Computed values

[HSE06] zinc blende gallium phosphide (space group No. 216), Nb incorporated on the Ga sublattice, charge +1, spin 1/2, about D2d symmetry, nucleus: P with 3 Ga at 2.39 to 2.41 Å and 1 Nb at 2.42 Å, 2.42 Å from the atom with the most spin, mean of 4 alike (remark: the isotropic part lacks core polarization): isotropic ³¹P hyperfine coupling a = -51.4 MHz, axial ³¹P hyperfine coupling b (A∥ = a + 2b) = -3.72 MHz